Computed values

Q: What does HSE12s give for tetragonal HfP2Ti2Zr (I4mm)?
A: The average DOS within approximately ±0.2 eV of the Fermi level is 0.353 states/eV per atom.

Task: estimate the MGGAC result for rhombohedral Mo4Nb (R-3m) (fixed VMo4 cell).
Answer: average DOS within approximately ±0.2 eV of the Fermi level 0.474 states/eV per atom

Q: What does HISS+SOC give for tetragonal AuHfTi (P4/nmm)?
A: The average DOS within approximately ±0.2 eV of the Fermi level is 0.246 states/eV per atom.

Task: estimate the vdW-DF3-opt2 result for orthorhombic Nb6TiZr2 (Fmmm) (external pressure of 9 GPa).
Answer: average DOS within approximately ±0.2 eV of the Fermi level 1.578 states/eV per atom

Task: estimate the DFT (PBEsol) result for cubic MnNiTaTi (F-43m) (biaxially strained by +1% in the (001) plane).
Answer: average DOS within approximately ±0.2 eV of the Fermi level 1.088 states/eV per atom, ⟨vF⟩ 2.847 10⁵ m/s, ΔE vs. the undeformed cell 1.822 meV/atom and mean in-plane stress (negative in compression) 2.273 GPa

Task: estimate the DFT-LDA result for Ti3CuAl2 (Pm).
Answer: average DOS within approximately ±0.2 eV of the Fermi level 0.712 states/eV per atom

Task: estimate the DFT (PBEsol) result for NbGe (P213).
Answer: average DOS within approximately ±0.2 eV of the Fermi level 0.483 states/eV per atom

Q: What does HISS give for tetragonal Fe3MoSi2 (P4/mmm) ([001] axis strained by +1.6%, remaining dimensions unchanged)?
A: The average DOS within approximately ±0.2 eV of the Fermi level is 0.255 states/eV per atom.